DFT results

orthorhombic Ca3VN3(001) covered by cubic AlAs(110) by r2SCAN+rVV10 with HSE06 band edges → valence band offset of the film with respect to the substrate 0.16 eV, conduction band offset of the film with respect to the substrate 0.24 eV